compound	symmetry	case	functional	result
MgMn2C	R3m	-	PBEsol	lowest zone-center optical phonon frequency (negative if imaginary) 139.4 cm-1
ScAl6BP8	P3m1, No. 156	-	SevenNet-l3i5 (machine-learned potential)	lowest zone-center optical phonon frequency (negative if imaginary) 21.64 cm-1
CaTiCl6	R-3	-	r2SCAN	lowest zone-center optical phonon frequency (negative if imaginary) 87.52 cm-1; optical absorption threshold at 10 per micron 2.545 eV; reflectance (589 nm) 17.19 %; n at 589 nm 2.417; extinction coefficient k at 589 nm 0.000; n at 193 nm 1.997
SmCoGa	P4/nmm	-	PET-OMat-S (machine-learned potential)	lowest zone-center optical phonon frequency (negative if imaginary) 76.28 cm-1
TaW6Ru	P4/mmm, No. 123	-	HSE06	lowest zone-center optical phonon frequency (negative if imaginary) 88.02 cm-1
MgSb2	Cmce, No. 64	-	SevenNet-l3i5 (machine-learned potential)	lowest zone-center optical phonon frequency (negative if imaginary) 29.00 cm-1
NaLi2IrH6	P-3m1, No. 164	-	PBEsol	lowest zone-center optical phonon frequency (negative if imaginary) -319.9 cm-1; average high-frequency dielectric constant 3.171; orientationally averaged refractive index in the long-wavelength limit 1.781; optical birefringence (extraordinary minus ordinary) -0.209
AgNi3In	P-1, No. 2	-	PET-OMat-S (machine-learned potential)	lowest zone-center optical phonon frequency (negative if imaginary) 77.59 cm-1
Pd6In	R-3, No. 148	-	PBEsol	lowest zone-center optical phonon frequency (negative if imaginary) 46.26 cm-1
Ga4AlInN6	Cmmm, No. 65	-1.6% [001] uniaxial strain	PBEsol	lowest zone-center optical phonon frequency (negative if imaginary) 88.62 cm-1
PdCuIn2Bi4	P3m1, No. 156	-	PET-OMat-S (machine-learned potential)	lowest zone-center optical phonon frequency (negative if imaginary) 32.35 cm-1
Ni2CuAl4	R-3m, No. 166	-	PBEsol	lowest zone-center optical phonon frequency (negative if imaginary) 135.8 cm-1
La2MgN3	Immm, No. 71	-	MACE-MPA-0 (machine-learned potential)	lowest zone-center optical phonon frequency (negative if imaginary) -99.53 cm-1
ScZrBi	P4/nmm, No. 129	-	r2SCAN	lowest zone-center optical phonon frequency (negative if imaginary) 64.43 cm-1
Lu3PtAu2	P4/mmm	-	MACE-MPA-0 (machine-learned potential)	lowest zone-center optical phonon frequency (negative if imaginary) 43.10 cm-1
ordered ZnSiAs1.5Sb0.5	C2, No. 5	-	SevenNet-0 (machine-learned potential)	lowest zone-center optical phonon frequency (negative if imaginary) 61.43 cm-1